{"compound": "reduced-density amorphous InGaZnO4 (ρ = 5.24 g cm⁻³)", "system": "Zn atom (bonded to 4 O at 1.88 to 2.17 Å), quenched sample no. 5, free of defects", "method": "r2SCAN meta-GGA", "remark": "such values missed their lab check; a learned potential made the glass", "quadrupole coupling C_Q of ⁶⁷Zn [MHz]": -30.9, "field-gradient asymmetry η": 0.64}